Computed values

EDIP (force field) gives 4H-silicon carbide (started as P63mc (form 1)) an energy relative to the R3m structure of 0.00 meV/atom.